DFT results

With DD-PBE0 on r²SCAN geometries, we obtain for an interstitial Ni atom in sp²-bonded a-BN (in charge state +1, EF = (E_VBM + E_CBM)/2, averaged over the most favourable site per cell) (remark: not checked against measurements; the glass is a bond-switching model; the glass settled further in some cells) a solution energy relative to an isolated Ni atom of -2.96 eV.
With r2SCAN, we obtain for Ca on W's site in WN (space group Pm-3m) (remark: not checked against measurements) a dissolution energy of Ca with elemental bulk Ca and W as reference states of 2.51 eV.
With PBEsol on rescaled r²SCAN geometries, we obtain for Cl at a vacancy trap on the Al sublattice of titanium aluminum nitride (TiAlN₂) (space group I4₁/amd) (Cl coordinated by 6 N, 3 Ti and 1 Al, one Ti atom moved onto a site of Al, vacancy formation energy included, Cl supplied by HCl releasing H₂, removed Al referenced to elemental Al) (remark: not checked against measurements) an E_sol (no ZPE) of 7.79 eV and a dissolution energy with r2SCAN zero-point correction of 7.81 eV.
Calculations on an extra Zn atom in amorphous W36Si14N50 (relaxed from the largest voids, mean over sites) with RPBE on r²SCAN geometries (remark: not checked against measurements; a learned potential made the glass) yield an incorporation energy with respect to bulk Zn of 0.64 eV.
With RPBE on r²SCAN geometries, we obtain for the point defect Pd_Ta in tantalum carbide (TaC) (space group Fm3̄m) (chemical potentials bounded by the elemental phases or spontaneous vacancy formation, competing compounds not considered) (remark: not checked against measurements) a Pd impurity formation energy in the Ta-rich limit, referenced to bulk Pd of 3.68 eV and a Pd impurity formation energy in the C-rich limit, referenced to bulk Pd of 3.26 eV.
Calculations on He at a vacancy trap on the Sc sublattice of Sc-Al compound ScAl (space group Pm3̄m) (He surrounded by 8 Al and 6 Sc, including the cost of creating the vacancy, relative to gas-phase He and pure elemental Sc) with r2SCAN (remark: not checked against measurements) yield an E_sol (no ZPE) of 2.45 eV and a solution energy E_sol including zero-point energy of 2.53 eV.
Calculations on the point defect Ca_Al in Cu-Al compound CuAl₂ (space group I4/mcm) with optB86b-vdW on r²SCAN geometries (remark: not checked against measurements) yield a dissolution energy of Ca with elemental bulk Ca and Al as reference states of 0.01 eV.
With r2SCAN, we obtain for the point defect Fᵢ in tantalum nitride (Ta₄N₃) (space group I4/mmm) (lowest-energy site, F coordinated by 5 Ta and 3 N, relative to gas-phase F₂) (remark: not checked against measurements) an E_sol (no ZPE) of 0.04 eV and a solution energy E_sol including zero-point energy of 0.07 eV.
With r2SCAN, we obtain for B at a vacancy trap on the Ta sublattice of tantalum nitride (TaN) (space group P6̄2m) (the lowest of the inequivalent Ta sites, B coordinated by 2 N, vacancy formation included, B supplied by B₂H₆ releasing H₂, removed Ta to the pure element) (remark: not checked against measurements) an E_sol (no ZPE) of 4.36 eV and a solution energy E_sol including zero-point energy of 4.03 eV.
With r²SCAN+rVV10 on r²SCAN geometries, we obtain for interstitial Zn in amorphous ZrSiO₄ (q = 0, average of the lowest-energy sites of the cells) (remark: not checked against measurements; a learned potential made the glass) an incorporation energy with respect to bulk Zn of 1.25 eV and a solution energy relative to an isolated Zn atom of -0.43 eV.
Calculations on interstitial Zr in a-SiCN:H with 39 at.% H (in charge state +3, EF = (E_VBM + E_CBM)/2, averaged over the most favourable site per cell) with DD-PBE0 on r²SCAN geometries (remark: not checked against measurements; the glass is a bond-switching model; the glass settled further in some cells) yield a solution energy relative to an isolated Zr atom of -1.60 eV.
Calculations on the point defect Liᵢ in molybdenum carbide (MoC) (space group P6̄m2) with RPBE on r²SCAN geometries (remark: not checked against measurements) yield an E_sol(Li) vs. bulk Li of 2.50 eV.
With PBEsol on r²SCAN geometries, we obtain for In on N's site in MoN (space group Pnma) (remark: not checked against measurements; the perfect host can distort, which makes this less sure) a heat of solution of indium (references: bulk In, N₂) of 9.17 eV.
Calculations on interstitial N in WC (space group P-6m2) (most stable site, N takes a site of C and pushes that atom out, N next to 1 C, host C displaced off the lattice sites, N taken from N2 gas) with PBEsol on rescaled r²SCAN geometries (remark: not checked against measurements) yield an E_sol (no ZPE) of 3.73 eV and a dissolution energy with r2SCAN zero-point correction of 3.82 eV.
With optB86b-vdW on r²SCAN geometries, we obtain for the point defect Os_Ru in ruthenium silicide (RuSi) (space group Pm3̄m) (chemical potentials bounded by the elemental phases or spontaneous vacancy formation, competing compounds not considered) (remark: not checked against measurements) an Os impurity formation energy in the Ru-rich limit, referenced to bulk Os of 0.03 eV and an Os impurity formation energy in the Si-rich limit, referenced to bulk Os of -0.58 eV.
With r²SCAN+rVV10 on r²SCAN geometries, we obtain for interstitial Cr in amorphous InGaZnO₄ (in charge state +3, EF = (E_VBM + E_CBM)/2, averaged over the most favourable site per cell) (remark: not checked against measurements; a learned potential made the glass) an incorporation energy with respect to bulk Cr of -4.39 eV and a solution energy relative to an isolated Cr atom of -8.14 eV.
With optB86b-vdW on r²SCAN geometries, we obtain for the point defect Ta_Ti in titanium silicide (TiSi₂) (space group Cmcm) (chemical potentials bounded by the elemental phases or spontaneous vacancy formation, competing compounds not considered) (remark: not checked against measurements) a Ta impurity formation energy in the Ti-rich limit, referenced to bulk Ta of 0.76 eV and a Ta impurity formation energy in the Si-rich limit, referenced to bulk Ta of -0.94 eV.
With r²SCAN+rVV10 on rescaled r²SCAN geometries, we obtain for Ar trapped at a vacancy of Au in AuAl2 (space group Fm-3m) (Ar next to 8 Al, including the vacancy's formation, Ar taken from Ar gas, removed Au referred to the pure element) (remark: not checked against measurements) an E_sol (no ZPE) of 6.94 eV and a dissolution energy with r2SCAN zero-point correction of 6.96 eV.
With r2SCAN, we obtain for Ge on Mo's site in Mo2C (space group Pbcn) (remark: not checked against measurements) a dissolution energy of Ge with elemental bulk Ge and Mo as reference states of 2.97 eV.
Calculations on interstitial Rh in amorphous Sc₂O₃ (q = 0, average of the lowest-energy sites of the cells) with HSE06 on r²SCAN geometries (remark: not checked against measurements; a learned potential made the glass; the glass settled further in some cells) yield a solution energy relative to an isolated Rh atom of -2.02 eV.
Calculations on interstitial Au in amorphous InGaZnO₄ (in charge state +1, EF = (E_VBM + E_CBM)/2, averaged over the most favourable site per cell) with PBEsol on r²SCAN geometries (remark: not checked against measurements; a learned potential made the glass) yield an incorporation energy with respect to bulk Au of 0.31 eV and a solution energy relative to an isolated Au atom of -3.42 eV.
Calculations on one N2 molecule in amorphous GeSe2 (at one cell's lowest site, centred 3.5 Å from the nearest atom of the undisturbed glass, closest contact N to Se 3.53 Å) with PBE0-D3(BJ) on r²SCAN+rVV10 geometries (remark: not checked against measurements; a learned potential made the glass) yield a solution energy E_sol (gas-phase reference, negative = bound) of -0.25 eV.
Calculations on one Kr atom in vitreous Al₂SiO₅ (at the minimum-energy site of one simulation cell, centre 2.55 Å from the closest atom of the guest-free glass, closest contact Kr···O = 2.76 Å) with r²SCAN+rVV10 (remark: not checked against measurements; a learned potential made the glass; bonds of the glass change; counted from a lower form of the glass) yield a solution energy E_sol (gas-phase reference, negative = bound) of 1.19 eV and a zero-point energy (ZPE) contribution to the energy of solution of 0.03 eV.
With DD-PBE0 on r²SCAN geometries, we obtain for interstitial Sb in amorphous AlN (in charge state +1, EF = (E_VBM + E_CBM)/2, averaged over the most favourable site per cell) (remark: not checked against measurements; a learned potential made the glass; the glass settled further in some cells) a solution energy relative to an isolated Sb atom of -0.31 eV.